Calculated properties

## K2AuP (space group Cmcm), Se substituting for P, 1 in 8
PET-OMat-S (machine-learned potential) results
substitutional energy: -0.56 eV

## Nb3Sb2Te5 (space group #217), point defect S(Te) (4-fold site), 1/20 substitution
DFT (r2SCAN) results
substitutional energy: -0.16 eV

## stannite Cu2ZnGeSe4 (space group I-42m), Ti substituting for Ge, 1 in 4
DFT (PBEsol) results
substitutional energy: -1.70 eV

## Sc6P2Te3S (space group #2), point defect Se(P), 1/6 substitution
hybrid DFT (HSE06) results
substitutional energy: 0.09 eV

## MgHg3Zn2S6 (space group Cm), As substituting for S (next to 2 Hg and 2 Zn), 1 in 18
r2SCAN+D3(BJ) results
remark: doubtful: it includes the strain energy of another functional's geometry
substitutional energy: 2.13 eV

## gamma-TiAl (space group P4/mmm), In substituting for Ti, 1 in 16
DFT (PBEsol) results
substitutional energy: 1.01 eV

## barium strontium silver antimonide (BaSrAg2Sb2) (space group #164), point defect Sn(Sb), 1/8 substitution
mBEEF results
remark: doubtful: it includes the strain energy of another functional's geometry
substitutional energy: 0.96 eV

## antiperovskite rubidium auride oxide (space group #221), point defect Ag(Au), 1/7 substitution
DFT (PBEsol) results
substitutional energy: 0.65 eV

## scandium indium aluminum nitride (ScInAl2N4) (space group #25), point defect Pb(Al) (site 1 of 2), 1/8 substitution
hybrid DFT (HSE06) results
remark: doubtful: it includes the strain energy of another functional's geometry
substitutional energy: 7.48 eV

## potassium phosphide (K2P3) (space group #70), point defect Sr(K) (8-fold site), 1/16 substitution
WC results
remark: doubtful: it includes the strain energy of another functional's geometry
substitutional energy: -0.40 eV

## SnGeO4 (space group #65), point defect Se(O) (next to 2 Ge and 1 Sn), 1/16 substitution
DFT-LDA results
remark: doubtful: it includes the strain energy of another functional's geometry
substitutional energy: 5.47 eV

## Nb2AsP (space group C2), W substituting for Nb (site 3 of 5), 1 in 16
r2SCAN+D3(BJ)-ATM results
substitutional energy: 1.52 eV

## Hf-Pt-Al compound HfPtAl (space group #189), point defect Co(Pt) (next to 3 Al and 6 Hf), 1/9 substitution
DFT-LDA results
remark: doubtful: it includes the strain energy of another functional's geometry
substitutional energy: 1.23 eV

## bridgmanite (MgSiO3) (space group Pnma), Se substituting for O (4-fold site), 1 in 24
hybrid DFT (HSE06) results
substitutional energy: 8.56 eV

## wurtzite MgSe (space group P63mc), Si substituting for Se, 1 in 36
DFT (r2SCAN) results
substitutional energy: 5.76 eV

## Ba-Ir-In compound BaIr2In9 (space group #191), point defect Co(Ir), 1/4 substitution
PET-OMat-S (machine-learned potential) results
substitutional energy: 0.59 eV

## BeLi2SiTe4 (space group #82), point defect Al(Be), 1/4 substitution
DFT (PBEsol) results
substitutional energy: 0.69 eV

## Ba-Ca-Mg compound Ba5CaMg4 (space group #123), point defect In(Mg) (site 2 of 2), 1/16 substitution
DFT (PBEsol) results
substitutional energy: -0.90 eV

## Ir-Rh compound Ir7Rh (space group #225), point defect Au(Ir) (next to 10 Ir and 2 Rh), 1/28 substitution
TM results
remark: doubtful: it includes the strain energy of another functional's geometry
substitutional energy: 0.98 eV

## HgZnSTe (space group P2), Sb substituting for Te (next to 1 Hg and 3 Zn), 1 in 6
DFT-LDA results
remark: doubtful: it includes the strain energy of another functional's geometry
substitutional energy: 1.16 eV

## zirconium palladium antimonide (ZrPd2Sb) (space group #194), point defect Si(Sb), 1/8 substitution
PET-MAD-S 1.6 (machine-learned potential) results
substitutional energy: -0.45 eV

## Sn2GeSi9 (space group Pmm2), P substituting for Si (site 4 of 9), 1 in 36
DFT (PBEsol) results
remark: doubtful
substitutional energy: 0.05 eV

## Nb2CSe2, point defect P(C) in a sheet, 1/9 substitution
DFT (PBEsol) results
substitutional energy: 0.26 eV

## GdTaO4 (space group P2/c), V substituting for Ta, 1 in 4
DFT (PBEsol) results
substitutional energy: 2.12 eV

## potassium calcium magnesium arsenide (K2CaMgAs2) (space group #115), point defect Se(As), 1/8 substitution
DFT (r2SCAN) results
substitutional energy: -0.17 eV

## Rb2Ag2ZrSe2Te2 (space group C2, #5), K-for-Rb substitution, 1 in every 8 substituted
DFT (PBEsol) results
remark: doubtful: it includes the strain energy of another functional's geometry
substitutional energy: 0.09 eV

## Ti5Al2C3 (space group R-3m), Mg substituting for Al, 1 in 8
DFT (PBEsol) results
substitutional energy: 1.16 eV

## SrCa5Mg4 (space group P4/mmm), Hf substituting for Ca (site 2 of 3), 1 in 20
hybrid DFT (HSE06) results
remark: doubtful: it includes the strain energy of another functional's geometry
substitutional energy: 1.91 eV

## Ti2CO (space group #141), point defect Si(C), 1/8 substitution
DFT (r2SCAN) results
substitutional energy: 4.48 eV

## scandium vanadium rhodium boride (Sc2VRh5B2) (space group #127), point defect Zr(V), 1/4 substitution
DFT (PBEsol) results
remark: doubtful
substitutional energy: -1.07 eV

## Sb6S2Te7 (space group C2/m), P substituting for Te (site 2 of 4), 1 in 21
hybrid DFT (HSE06) results
remark: doubtful: the cells may differ in a second way, such as a distortion that only some of them made, so their differences needn't come from the stated change
substitutional energy: 1.11 eV

## CaCu3O4 (space group Cmmm), Ba substituting for Ca, 1 in 4
DFT (r2SCAN) results
substitutional energy: 0.76 eV